Computed values

At the r2SCAN+rVV10 level, a surface Ta atom (bonded to 5 N, and to Cl of the adsorbate; 0.5 Å below the adsorbate-free surface's top heavy atom) beside adsorbed atomic Cl on bare cubic TaN(100), distorted (coverage 0.65 per nm²) (remark: the thin slab distorts; the surface is metastable, as it has a lower form) shows a distance from Ta to its nearest bonded N neighbour of 2.19 Å, a d_max(Ta–N) of 2.35 Å and a length of the Ta-Cl bond to the adsorbed species of 2.40 Å.